Simulation summary

r2SCAN meta-GGA run on SrMnAsF (space group P4/nmm) finished: Curie–Weiss θ = -2530 K
HSE06 hybrid DFT run on CsErCuSe₃ (space group Cmcm) (remark: 4f levels left out) finished: computed band gap = 0.00 eV
r2SCAN+rVV10 run on TlSmTe₂ (space group R3̄m) finished: number of electrons in occupied 5p states per Te atom = 4.5, centre of gravity of the occupied Te 5p states with respect to the top of the valence band = -2.64 eV
r2SCAN+rVV10 run on 3R-indium monoselenide finished: average Bader charge of In = 0.76 e, average Bader charge of Se = -0.76 e
r2SCAN meta-GGA run on ordered YPd₂In₀.₅Al₀.₅ (space group P3̄m1) finished: interband ε2 at 0.5 eV = 98, interband ε2 at 0.75 eV = 32, interband ε2 at 1 eV = 20, interband ε2 at 1.25 eV = 13, interband ε2 at 1.5 eV = 11, interband ε2 at 2 eV = 7.7
r2SCAN meta-GGA run on La2CuAl3 (space group Fmmm) finished: La 5d projected DOS at the Fermi level (states/eV per La atom) = 1.34, La 4f projected DOS at the Fermi level (states/eV per La atom) = 0.075, Cu 3d projected DOS at the Fermi level (states/eV per Cu atom) = 0.16, Al 3p projected DOS at the Fermi level (states/eV per Al atom) = 0.54
r2SCAN meta-GGA run on NiTa₃S₆ (space group P6₃22) finished: number of electrons in occupied 3d states per Ni atom = 8.6, centre of gravity of the occupied Ni 3d states with respect to the Fermi energy = -2.75 eV, number of electrons in occupied 5d states per Ta atom = 4.0, number of electrons in occupied 3p states per S atom = 4.5, centre of gravity of the occupied S 3p states with respect to the Fermi energy = -4.12 eV
r2SCAN+rVV10 run on Cs3Ce3MnS8 (space group R-3m) finished: average Bader charge of Cs = 0.81 e, average Bader charge of Ce = 1.96 e, average Bader charge of Mn = 1.30 e, average Bader charge of S = -1.20 e